DFT results

We ran Stillinger-Weber (force field) on trigonal Hg3 S1 Se5 Zn3 in P3m1, trigonal (+2.4% biaxial strain in the (0001) plane) and found that its average volume per atom is 25.5 Å³ per atom.
When rhombohedral Hf1 La2 O6 Sr1 in R-3, rhombohedral is calculated with DFT-PBEsol, the average volume per atom is 15.6 Å³ per atom.
When trigonal Fr2 I3 K1 in P-3m1, trigonal (P-3m1 order with 33% unlike pairs) is calculated with DFT-HSE06, the average volume per atom is 56.7 Å³ per atom.
When hexagonal Al1 Ga1 O7 Zn4 in P63/mmc, hexagonal (+3% biaxial strain in the (0001) plane) is calculated with DFT-PBEsol, the average volume per atom is 11.4 Å³ per atom.